Relaxed structures from a DFT study of Y on Hf's site next to interstitial H in HfZrO4 (Pc)

They can include metastable forms and reference structures, such as a clean host or a free molecule. Learned potentials proposed many of the starting structures, and made any amorphous part.

A periodic cell (HHf23O96YZr24, charge +1, net moment 1 μB), relaxed in HSE06:
145
Lattice="-5.2703 -10.0914 5.0721 -5.2277 5.0457 -10.1443 5.2845 -5.0457 -10.1443" pbc="T T T"
Zr -0.126 -1.172 -17.771
O -1.449 -4.949 -16.513
O -1.349 0.261 -16.488
O -0.68 -2.067 -16.015
Hf -2.43 -6.251 -15.196
Y 0.112 -3.893 -15.229
Hf -2.39 -1.155 -15.243
O -3.814 -5.241 -13.951
O -3.785 -0.184 -13.956
O -1.191 0.219 -13.954
O -1.231 -4.939 -13.877
O -1.756 -2.238 -13.469
O -4.528 -7.919 -13.409
O -1.886 -7.27 -13.41
O -4.479 -2.858 -13.416
O 0.926 -2.733 -13.322
Zr -2.761 -8.914 -12.694
Zr -0.129 -6.257 -12.657
Zr -5.38 -6.22 -12.674
Zr -2.744 -3.89 -12.684
Zr -2.773 1.201 -12.68
Zr 2.54 -3.969 -12.601
Zr -0.161 -1.059 -12.647
O -3.971 -10.301 -11.4
O -1.343 -9.847 -11.41
O -3.995 -5.231 -11.409
O 1.247 -5.236 -11.387
O -1.372 -4.853 -11.377
O 3.903 -4.897 -11.381
O -4.006 -0.183 -11.428
O -1.385 0.195 -11.407
O -3.317 -7.911 -10.864
O -3.316 -2.863 -10.882
O -5.942 -2.187 -10.869
O -0.68 -2.184 -10.89
O -5.935 -7.198 -10.841
O -0.685 -7.222 -10.839
O 1.963 -2.901 -10.786
O -3.319 2.174 -10.845
Hf -5.058 -8.887 -10.152
Hf -2.427 -1.208 -10.161
Hf -5.069 1.161 -10.154
Hf -2.406 -11.096 -10.14
Hf 0.228 -8.905 -10.14
Hf -2.427 -6.215 -10.134
Hf 2.827 -6.241 -10.119
Hf -5.056 -3.873 -10.142
Hf 0.195 -3.868 -10.125
O -3.823 -10.222 -8.864
O -1.187 -9.919 -8.868
O -3.811 -5.225 -8.878
O 1.437 -5.232 -8.869
O -6.441 -4.857 -8.879
O -1.187 -4.862 -8.861
O 4.059 -4.856 -8.883
O -3.826 -0.212 -8.94
O -6.435 0.176 -8.879
O -1.187 0.168 -8.888
O -2.075 -12.302 -8.376
O 3.35 -7.233 -8.351
O -4.552 -7.904 -8.322
O 0.716 -7.919 -8.332
O -7.183 -7.198 -8.321
O -1.913 -7.215 -8.325
O -4.537 -2.879 -8.332
O 0.704 -2.865 -8.315
O -7.18 -2.193 -8.344
O -1.913 -2.171 -8.338
O -4.523 2.151 -8.301
Zr -2.762 1.105 -7.732
Zr -0.131 -11.253 -7.568
Zr -2.774 -8.869 -7.566
Zr 2.482 -8.918 -7.604
Zr -5.402 -6.214 -7.605
Zr -0.134 -6.221 -7.603
Zr -8.025 -3.87 -7.599
Zr -2.769 -3.865 -7.598
Zr 2.486 -3.852 -7.612
Zr -5.402 -1.201 -7.596
Zr -0.132 -1.184 -7.587
O -3.948 -0.238 -6.401
O -4.027 -10.261 -6.308
O 1.192 -10.273 -6.33
O -1.412 -9.916 -6.33
O -9.275 -5.242 -6.334
O -4.017 -5.238 -6.331
O 1.252 -5.231 -6.335
O -6.654 -4.856 -6.329
O -1.377 -4.851 -6.328
O -1.398 0.25 -6.318
O -0.727 -12.301 -5.82
O -3.334 -7.895 -5.769
O 1.943 -7.911 -5.788
O -5.96 -7.231 -5.79
O -0.706 -7.233 -5.799
O -8.604 -2.866 -5.797
O -3.323 -2.887 -5.767
O 1.918 -2.847 -5.79
O -5.953 -2.198 -5.777
O -0.709 -2.166 -5.786
O -3.2 2.187 -5.78
H -2.5 1.645 -5.39
Hf 0.189 -13.972 -5.07
Hf -2.451 -11.275 -5.054
Hf 0.185 -8.902 -5.06
Hf -7.691 -6.229 -5.066
Hf -2.431 -6.203 -5.064
Hf -5.07 -3.884 -5.059
Hf 0.194 -3.87 -5.078
Hf -2.458 -1.187 -5.071
Hf -5.063 -8.892 -5.044
O -3.825 -10.27 -3.793
O -1.194 -9.904 -3.805
O -9.082 -5.229 -3.814
O -3.82 -5.242 -3.797
O -6.449 -4.892 -3.8
O -1.189 -4.863 -3.807
O -3.808 -0.197 -3.759
O -1.2 0.193 -3.799
O -7.167 -7.243 -3.258
O -1.909 -7.227 -3.269
O -4.551 -2.89 -3.25
O 0.702 -2.872 -3.267
O -1.92 -2.175 -3.251
O -1.92 -12.249 -3.244
O -4.553 -7.921 -3.24
Zr -2.769 -8.91 -2.529
Zr -5.404 -6.234 -2.515
Zr -0.144 -6.228 -2.537
Zr -2.775 -3.87 -2.537
Zr -0.147 -1.193 -2.533
O -4.03 -10.273 -1.256
O -1.401 -9.895 -1.261
O -4.021 -5.235 -1.255
O -1.4 -4.86 -1.264
O -3.349 -7.899 -0.716
O -5.982 -7.184 -0.652
O -3.347 -2.863 -0.72
O -0.716 -2.195 -0.715
Hf -2.455 -11.258 0.004
Hf -5.06 -8.902 0.006
Hf -2.446 -6.219 0.004
O -3.844 -10.256 1.265
O -3.839 -5.231 1.274
O -4.622 -7.909 1.833

A periodic cell (HHf23O96YZr24), relaxed in HSE06:
145
Lattice="-5.2703 -10.0914 5.0721 -5.2277 5.0457 -10.1443 5.2845 -5.0457 -10.1443" pbc="T T T"
Zr -0.133 -1.172 -17.766
O -1.444 -4.946 -16.511
O -1.351 0.261 -16.494
O -0.686 -2.068 -16.006
Hf -2.437 -6.248 -15.2
Y 0.114 -3.878 -15.175
Hf -2.398 -1.154 -15.235
O -3.792 -0.175 -13.956
O -1.17 0.184 -13.957
O -3.83 -5.25 -13.948
O -1.259 -4.954 -13.879
O -1.863 -2.214 -13.453
O -4.533 -7.93 -13.4
O -1.889 -7.28 -13.406
O -4.515 -2.875 -13.41
O 0.772 -2.848 -13.253
Zr -2.76 -8.923 -12.685
Zr -5.383 -6.229 -12.672
Zr -0.124 -6.242 -12.657
Zr -2.757 -3.889 -12.685
Zr -0.127 -1.178 -12.662
Zr -2.755 1.182 -12.677
Zr 2.494 -3.853 -12.645
O -3.966 -10.314 -11.392
O -1.335 -9.855 -11.405
O -4.003 -5.237 -11.402
O 1.25 -5.235 -11.385
O -1.378 -4.853 -11.378
O 3.888 -4.864 -11.408
O -4.01 -0.184 -11.429
O -1.386 0.18 -11.407
O -3.311 -7.918 -10.857
O -3.321 -2.867 -10.874
O -5.939 -2.186 -10.87
O -5.93 -7.211 -10.836
O -0.682 -7.216 -10.835
O 1.964 -2.884 -10.785
O -0.689 -2.181 -10.846
O -3.313 2.166 -10.837
Hf -2.43 -1.201 -10.165
Hf -5.071 1.171 -10.158
Hf -2.367 -11.111 -10.102
Hf -5.054 -8.913 -10.144
Hf 0.238 -8.897 -10.146
Hf -2.429 -6.219 -10.132
Hf 2.828 -6.211 -10.145
Hf -5.057 -3.872 -10.138
Hf 0.196 -3.876 -10.137
O -3.8 -10.244 -8.86
O -1.171 -9.875 -8.869
O -3.81 -5.224 -8.875
O 1.438 -5.229 -8.87
O -6.436 -4.866 -8.874
O -1.186 -4.857 -8.864
O 4.056 -4.852 -8.891
O -3.831 -0.206 -8.939
O -6.433 0.181 -8.88
O -1.194 0.171 -8.889
O 3.349 -7.227 -8.359
O -1.901 -12.252 -8.344
O -4.545 -7.912 -8.325
O 0.721 -7.91 -8.333
O -7.173 -7.214 -8.325
O -1.918 -7.205 -8.316
O -4.538 -2.877 -8.327
O 0.699 -2.869 -8.314
O -7.16 -2.194 -8.349
O -1.924 -2.162 -8.322
O -4.524 2.155 -8.299
Zr -2.767 1.106 -7.729
Zr -0.139 -11.283 -7.594
Zr -2.771 -8.881 -7.571
Zr 2.484 -8.915 -7.6
Zr -5.396 -6.225 -7.602
Zr -0.136 -6.22 -7.602
Zr -8.014 -3.872 -7.601
Zr -2.77 -3.861 -7.596
Zr 2.481 -3.852 -7.613
Zr -5.399 -1.189 -7.589
Zr -0.137 -1.186 -7.593
O -3.946 -0.229 -6.397
O -4.022 -10.276 -6.319
O 1.204 -10.275 -6.326
O -1.403 -9.908 -6.329
O -9.273 -5.248 -6.339
O -4.018 -5.24 -6.329
O 1.244 -5.225 -6.333
O -6.647 -4.866 -6.325
O -1.382 -4.85 -6.326
O -1.395 0.253 -6.327
O -0.705 -12.282 -5.788
O -3.337 -7.902 -5.773
O 1.933 -7.907 -5.789
O -5.962 -7.241 -5.794
O -0.707 -7.232 -5.796
O -8.595 -2.878 -5.793
O -3.325 -2.886 -5.764
O 1.918 -2.849 -5.788
O -5.954 -2.199 -5.778
O -0.705 -2.163 -5.787
O -3.179 2.178 -5.738
H -2.465 1.619 -5.4
Hf 0.185 -13.975 -5.078
Hf -2.442 -11.264 -5.058
Hf -5.07 -8.917 -5.067
Hf 0.182 -8.916 -5.07
Hf -7.693 -6.232 -5.064
Hf -2.434 -6.209 -5.068
Hf -5.072 -3.883 -5.057
Hf 0.191 -3.862 -5.067
Hf -2.459 -1.177 -5.072
O -3.833 -10.276 -3.8
O -1.204 -9.903 -3.803
O -9.085 -5.234 -3.814
O -3.82 -5.239 -3.801
O -6.449 -4.898 -3.799
O -1.191 -4.867 -3.807
O -3.798 -0.216 -3.762
O -1.2 0.203 -3.82
O -4.556 -7.928 -3.253
O -7.172 -7.242 -3.254
O -1.922 -7.222 -3.265
O 0.707 -2.866 -3.258
O -1.913 -2.182 -3.264
O -1.928 -12.246 -3.236
O -4.555 -2.891 -3.244
Zr -2.775 -8.913 -2.535
Zr -5.399 -6.241 -2.519
Zr -0.146 -6.233 -2.539
Zr -2.775 -3.867 -2.54
Zr -0.161 -1.173 -2.543
O -4.03 -10.274 -1.26
O -1.403 -9.9 -1.258
O -4.014 -5.234 -1.259
O -1.398 -4.856 -1.263
O -3.336 -7.9 -0.725
O -5.954 -7.19 -0.673
O -3.338 -2.854 -0.728
O -0.714 -2.179 -0.721
Hf -2.449 -11.267 0.004
Hf -5.048 -8.905 0.008
Hf -2.443 -6.217 0.005
O -3.835 -10.267 1.262
O -3.834 -5.228 1.27
O -4.554 -7.919 1.822

A periodic cell (HHf23O96YZr24, charge -2), relaxed in HSE06:
145
Lattice="-5.2703 -10.0914 5.0721 -5.2277 5.0457 -10.1443 5.2845 -5.0457 -10.1443" pbc="T T T"
Zr -0.11 -1.192 -17.749
O -1.377 0.19 -16.477
O -1.359 -4.841 -16.439
O -0.672 -2.174 -15.919
Hf -2.403 -6.248 -15.214
Hf 0.208 -3.875 -15.209
Hf -2.418 -1.171 -15.215
O -1.174 0.179 -13.96
O -3.785 -5.238 -13.941
O -1.168 -4.862 -13.929
O -3.788 -0.191 -13.945
O -4.524 -7.93 -13.387
O -1.9 -7.227 -13.381
O -4.499 -2.874 -13.417
O 0.729 -2.881 -13.401
O -1.892 -2.184 -13.412
Zr -2.72 -8.941 -12.668
Zr -5.383 -6.234 -12.692
Zr -0.118 -6.23 -12.684
Zr -2.748 -3.874 -12.681
Zr 2.514 -3.866 -12.68
Zr -0.135 -1.191 -12.699
Zr -2.766 1.196 -12.668
O -4.026 -10.273 -11.409
O -1.41 -9.94 -11.383
O -4.008 -5.248 -11.407
O 1.247 -5.226 -11.404
O -1.377 -4.857 -11.399
O 3.881 -4.86 -11.403
O -3.994 -0.221 -11.39
O -1.389 0.155 -11.431
O -3.316 -7.913 -10.852
O -5.96 -7.227 -10.882
O -0.698 -7.221 -10.874
O -3.297 -2.885 -10.853
O -5.937 -2.277 -10.94
O -0.683 -2.189 -10.865
O 1.945 -2.875 -10.845
O -3.314 2.175 -10.84
Hf -5.071 -8.912 -10.159
Hf -5.05 -3.89 -10.156
Hf -2.46 -11.27 -10.13
Hf 0.178 -8.89 -10.124
Hf -2.428 -6.22 -10.146
Hf 2.836 -6.211 -10.121
Hf 0.201 -3.87 -10.142
Hf -2.433 -1.183 -10.143
Hf -5.071 1.148 -10.138
O -3.849 -10.275 -8.89
O -1.226 -9.884 -8.876
O -3.793 -5.233 -8.868
O 1.454 -5.206 -8.871
O -6.403 -4.917 -8.877
O -1.178 -4.857 -8.879
O 4.088 -4.858 -8.869
O -3.801 -0.184 -8.871
O -1.172 0.17 -8.906
O -6.418 0.217 -8.821
O -4.544 -7.918 -8.363
O -7.172 -7.24 -8.356
O -1.902 -7.217 -8.354
O -4.541 -2.867 -8.354
O -1.956 -12.22 -8.269
O 0.728 -7.871 -8.329
O 3.338 -7.205 -8.301
O 0.71 -2.868 -8.321
O -1.904 -2.173 -8.326
O -4.527 2.181 -8.324
O -7.14 -2.13 -8.054
Zr -8.04 -3.89 -7.663
Zr -0.162 -11.231 -7.592
Zr -2.773 -8.909 -7.639
Zr 2.488 -8.923 -7.602
Zr -5.391 -6.239 -7.596
Zr -0.141 -6.213 -7.602
Zr -2.78 -3.854 -7.596
Zr 2.486 -3.85 -7.594
Zr -5.393 -1.183 -7.561
Zr -0.144 -1.173 -7.6
Zr -2.762 1.181 -7.602
O -4.006 -10.306 -6.366
O -1.374 0.178 -6.354
O 1.235 -10.275 -6.305
O -1.393 -9.897 -6.343
O -9.269 -5.237 -6.321
O -4.028 -5.232 -6.32
O 1.228 -5.221 -6.325
O -6.64 -4.859 -6.333
O -1.403 -4.857 -6.335
O -4.005 -0.176 -6.316
O -3.336 -7.901 -5.882
O -5.999 -7.271 -5.86
O -0.697 -12.275 -5.768
O 1.929 -7.9 -5.79
O -0.699 -7.234 -5.818
O -8.582 -2.875 -5.755
O -3.322 -2.85 -5.802
O 1.92 -2.85 -5.779
O -0.693 -2.183 -5.783
O -3.357 2.188 -5.791
O -5.9 -2.152 -5.672
Hf -5.083 -8.945 -5.154
Hf 0.214 -13.963 -5.067
Hf -2.43 -11.28 -5.091
Hf 0.195 -8.903 -5.063
Hf -2.452 -6.228 -5.082
Hf 0.181 -3.872 -5.051
Hf -2.429 -1.159 -5.07
Hf -7.666 -6.216 -5.05
Hf -5.066 -3.889 -5.02
O -3.834 -10.292 -3.835
O -1.182 -9.936 -3.838
O -9.06 -5.237 -3.797
O -3.77 -5.223 -3.786
O -6.414 -4.902 -3.782
O -1.189 -4.888 -3.824
O -3.825 -0.181 -3.803
O -1.213 0.214 -3.815
O -4.543 -7.888 -3.523
O -1.934 -12.264 -3.264
O -1.879 -7.266 -3.347
O -1.925 -2.17 -3.263
O -7.142 -7.243 -3.226
O -4.536 -2.86 -3.247
O 0.666 -2.935 -3.208
Zr -2.819 -8.907 -2.618
Zr -0.164 -6.228 -2.526
Zr -2.772 -3.872 -2.493
Zr -0.175 -1.193 -2.518
Zr -5.301 -6.38 -2.395
O -3.991 -10.26 -1.264
O -1.424 -9.892 -1.295
O -3.74 -7.653 -1.26
O -4.112 -5.087 -1.276
O -1.352 -4.831 -1.286
O -3.34 -2.825 -0.689
O -0.713 -2.177 -0.672
O -6.046 -7.259 -0.605
Hf -2.458 -11.239 -0.005
Hf -4.956 -8.903 0.056
Y -2.521 -6.34 0.062
H -2.938 -8.633 0.515
O -3.943 -10.456 1.31
O -3.935 -5.18 1.33
O -4.615 -7.914 1.87

A periodic cell (HHf23O96YZr24, charge +1, net moment 1 μB), relaxed in DD-r2SCAN (20.5% exact exchange):
145
Lattice="-5.2573 -10.0683 5.0593 -5.2122 5.0342 -10.1186 5.2723 -5.0342 -10.1186" pbc="T T T"
Zr -0.122 -1.169 -17.725
O -1.442 -4.944 -16.483
O -1.335 0.262 -16.451
O -0.671 -2.053 -15.956
Hf -2.426 -6.238 -15.162
Y 0.11 -3.899 -15.223
Hf -2.388 -1.153 -15.208
O -3.808 -5.239 -13.922
O -1.228 -4.916 -13.851
O -3.787 -0.194 -13.926
O -1.208 0.237 -13.926
O -4.52 -7.917 -13.362
O -1.887 -7.239 -13.363
O -4.477 -2.867 -13.375
O -1.77 -2.211 -13.417
O 0.855 -2.754 -13.279
Zr -2.745 -8.899 -12.66
Zr -2.736 -3.881 -12.655
Zr -2.772 1.2 -12.651
Zr -5.361 -6.208 -12.645
Zr -0.119 -6.233 -12.63
Zr 2.566 -3.936 -12.571
Zr -0.181 -1.027 -12.611
O -3.947 -10.285 -11.371
O -1.328 -9.828 -11.379
O -3.973 -5.227 -11.383
O 1.257 -5.219 -11.364
O 3.905 -4.882 -11.357
O -1.357 -4.836 -11.353
O -3.987 -0.188 -11.4
O -1.379 0.207 -11.375
O -0.676 -2.173 -10.855
O -3.3 -7.903 -10.818
O -5.911 -7.182 -10.8
O -0.675 -7.2 -10.803
O -3.303 -2.863 -10.842
O 1.96 -2.891 -10.759
O -5.92 -2.181 -10.832
O -3.308 2.166 -10.801
Hf -2.387 -11.08 -10.101
Hf -5.042 -8.876 -10.132
Hf 0.228 -8.888 -10.12
Hf -2.418 -6.2 -10.113
Hf 2.82 -6.225 -10.097
Hf -5.042 -3.87 -10.12
Hf 0.196 -3.861 -10.105
Hf -2.423 -1.205 -10.134
Hf -5.057 1.155 -10.128
O -3.807 -5.226 -8.862
O 1.427 -5.227 -8.855
O -6.427 -4.843 -8.861
O 4.042 -4.84 -8.867
O -3.824 -0.219 -8.92
O -6.429 0.181 -8.865
O -1.189 0.17 -8.87
O -3.834 -10.236 -8.84
O -1.198 -9.873 -8.849
O -1.189 -4.844 -8.847
O -2.034 -12.249 -8.327
O -4.548 -7.912 -8.29
O 0.705 -7.913 -8.306
O -7.172 -7.17 -8.286
O -1.919 -7.186 -8.292
O 3.331 -7.207 -8.319
O -4.529 -2.888 -8.304
O 0.697 -2.869 -8.29
O -7.159 -2.182 -8.32
O -1.914 -2.158 -8.309
O -4.522 2.128 -8.258
Zr -2.751 1.1 -7.71
Zr -0.147 -11.249 -7.567
Zr 2.468 -8.907 -7.592
Zr -5.383 -6.204 -7.588
Zr -0.133 -6.209 -7.588
Zr -7.997 -3.867 -7.584
Zr -2.758 -3.862 -7.583
Zr 2.482 -3.846 -7.598
Zr -5.387 -1.204 -7.586
Zr -0.129 -1.181 -7.569
Zr -2.766 -8.855 -7.549
O -3.923 -0.253 -6.391
O 1.191 -10.262 -6.319
O -4.014 -10.238 -6.29
O -1.403 -9.894 -6.315
O -9.238 -5.237 -6.318
O -3.995 -5.232 -6.319
O 1.257 -5.225 -6.324
O -6.621 -4.845 -6.314
O -1.363 -4.839 -6.316
O -1.383 0.25 -6.304
O -0.719 -12.275 -5.79
O 1.943 -7.902 -5.764
O -5.938 -7.211 -5.761
O -0.698 -7.216 -5.775
O -8.57 -2.872 -5.766
O 1.918 -2.849 -5.764
O -5.93 -2.189 -5.753
O -0.701 -2.159 -5.761
O -3.319 -7.883 -5.743
O -3.305 -2.888 -5.74
O -3.184 2.171 -5.736
H -2.486 1.627 -5.357
Hf 0.194 -13.945 -5.056
Hf 0.184 -8.893 -5.056
Hf -7.669 -6.212 -5.055
Hf -2.423 -6.189 -5.055
Hf -5.054 -3.878 -5.05
Hf 0.192 -3.867 -5.07
Hf -2.449 -1.185 -5.057
Hf -2.444 -11.245 -5.044
Hf -5.048 -8.872 -5.028
O -3.82 -10.255 -3.787
O -1.196 -9.877 -3.8
O -9.063 -5.229 -3.806
O -3.818 -5.237 -3.795
O -6.439 -4.872 -3.793
O -1.195 -4.845 -3.804
O -3.79 -0.181 -3.756
O -1.192 0.197 -3.796
O -1.913 -7.2 -3.253
O 0.69 -2.879 -3.25
O -1.922 -12.212 -3.228
O -4.547 -7.916 -3.221
O -7.157 -7.218 -3.239
O -4.543 -2.887 -3.238
O -1.921 -2.158 -3.232
Zr -2.757 -8.893 -2.525
Zr -5.388 -6.219 -2.511
Zr -0.143 -6.216 -2.535
Zr -2.766 -3.864 -2.535
Zr -0.142 -1.189 -2.529
O -4.008 -10.256 -1.254
O -1.387 -9.874 -1.259
O -4.001 -5.226 -1.258
O -1.388 -4.846 -1.264
O -3.332 -7.888 -0.706
O -3.335 -2.86 -0.71
O -0.71 -2.185 -0.699
O -5.956 -7.167 -0.642
Hf -2.447 -11.235 0.002
Hf -5.039 -8.887 0.004
Hf -2.441 -6.203 -0.001
O -3.836 -10.248 1.257
O -3.846 -5.234 1.26
O -4.593 -7.912 1.836

A periodic cell (HHf23O96YZr24), relaxed in DD-r2SCAN (20.5% exact exchange):
145
Lattice="-5.2573 -10.0683 5.0593 -5.2122 5.0342 -10.1186 5.2723 -5.0342 -10.1186" pbc="T T T"
Zr -0.129 -1.166 -17.723
O -1.433 -4.933 -16.472
O -1.337 0.266 -16.455
O -0.677 -2.053 -15.953
Hf -2.429 -6.232 -15.164
Hf -2.391 -1.148 -15.199
Y 0.116 -3.869 -15.141
O -3.825 -5.245 -13.917
O -3.788 -0.183 -13.925
O -1.174 0.192 -13.927
O -1.261 -4.937 -13.849
O -4.527 -7.924 -13.357
O -1.89 -7.253 -13.362
O -4.509 -2.88 -13.367
O -1.863 -2.198 -13.411
O 0.763 -2.856 -13.206
Zr -2.749 -8.906 -12.656
Zr -2.747 -3.881 -12.654
Zr -5.365 -6.214 -12.642
Zr -0.12 -6.226 -12.629
Zr 2.492 -3.847 -12.613
Zr -0.124 -1.173 -12.633
Zr -2.744 1.177 -12.647
O -3.946 -10.294 -11.366
O -1.323 -9.831 -11.378
O -3.982 -5.23 -11.374
O 1.256 -5.227 -11.357
O 3.889 -4.851 -11.381
O -1.365 -4.839 -11.352
O -3.989 -0.189 -11.4
O -1.371 0.183 -11.381
O -3.297 -7.905 -10.817
O -5.908 -7.19 -10.796
O -0.675 -7.196 -10.796
O -3.307 -2.865 -10.834
O -5.918 -2.177 -10.831
O -0.683 -2.172 -10.807
O -3.298 2.155 -10.795
O 1.965 -2.884 -10.744
Hf -2.361 -11.084 -10.08
Hf -5.04 -8.895 -10.121
Hf 0.238 -8.879 -10.122
Hf -2.421 -6.203 -10.109
Hf 2.821 -6.196 -10.121
Hf -5.043 -3.866 -10.115
Hf 0.196 -3.869 -10.114
Hf -2.423 -1.195 -10.141
Hf -5.057 1.166 -10.133
O -1.175 -9.844 -8.851
O -3.807 -5.221 -8.857
O 1.427 -5.225 -8.853
O -6.425 -4.848 -8.857
O 4.038 -4.834 -8.874
O -3.828 -0.213 -8.918
O -6.423 0.188 -8.863
O -1.196 0.177 -8.874
O -3.798 -10.23 -8.843
O -1.189 -4.839 -8.847
O -1.904 -12.214 -8.314
O -4.54 -7.907 -8.294
O 0.711 -7.904 -8.303
O -7.161 -7.186 -8.293
O -1.92 -7.178 -8.285
O 3.332 -7.2 -8.327
O -4.533 -2.883 -8.297
O 0.69 -2.874 -8.283
O -7.147 -2.179 -8.32
O -1.926 -2.146 -8.292
O -4.521 2.139 -8.266
Zr -2.757 1.104 -7.708
Zr -0.136 -11.256 -7.578
Zr -2.762 -8.864 -7.554
Zr 2.479 -8.897 -7.584
Zr -5.38 -6.21 -7.585
Zr -0.134 -6.205 -7.585
Zr -7.99 -3.865 -7.584
Zr -2.76 -3.855 -7.579
Zr 2.476 -3.845 -7.598
Zr -5.383 -1.185 -7.573
Zr -0.135 -1.181 -7.577
O -3.925 -0.233 -6.381
O -4.002 -10.258 -6.305
O 1.209 -10.256 -6.311
O -1.39 -9.883 -6.315
O -9.238 -5.241 -6.324
O -3.998 -5.232 -6.315
O 1.249 -5.217 -6.319
O -6.619 -4.851 -6.31
O -1.37 -4.836 -6.312
O -1.38 0.253 -6.315
O -0.699 -12.252 -5.763
O 1.934 -7.894 -5.763
O -5.941 -7.221 -5.767
O -0.7 -7.212 -5.77
O -8.568 -2.877 -5.767
O 1.918 -2.848 -5.762
O -5.934 -2.19 -5.752
O -0.698 -2.155 -5.761
O -3.323 -7.89 -5.747
O -3.311 -2.885 -5.736
O -3.167 2.171 -5.714
H -2.458 1.617 -5.37
Hf 0.185 -13.946 -5.068
Hf -5.056 -8.9 -5.058
Hf 0.183 -8.898 -5.06
Hf -7.672 -6.216 -5.054
Hf -2.427 -6.194 -5.057
Hf 0.191 -3.855 -5.057
Hf -2.451 -1.174 -5.061
Hf -2.435 -11.237 -5.047
Hf -5.058 -3.876 -5.046
O -3.829 -10.26 -3.795
O -1.208 -9.874 -3.799
O -9.068 -5.23 -3.81
O -3.817 -5.237 -3.796
O -6.439 -4.879 -3.794
O -1.196 -4.848 -3.803
O -3.794 -0.224 -3.756
O -1.206 0.211 -3.816
O -1.931 -12.206 -3.218
O -4.552 -7.922 -3.236
O -7.161 -7.214 -3.235
O -1.924 -7.195 -3.248
O -4.551 -2.897 -3.227
O 0.697 -2.872 -3.239
O -1.914 -2.167 -3.246
Zr -2.766 -8.894 -2.531
Zr -5.383 -6.226 -2.515
Zr -0.144 -6.217 -2.535
Zr -2.767 -3.861 -2.536
Zr -0.159 -1.17 -2.54
O -4.009 -10.256 -1.259
O -1.391 -9.874 -1.257
O -3.995 -5.226 -1.258
O -1.386 -4.842 -1.262
O -3.324 -7.886 -0.713
O -5.936 -7.171 -0.659
O -3.325 -2.853 -0.714
O -0.707 -2.17 -0.706
Hf -2.443 -11.24 0.002
Hf -5.034 -8.888 0.005
Hf -2.437 -6.202 0.002
O -3.834 -10.252 1.254
O -3.833 -5.225 1.262
O -4.551 -7.913 1.826
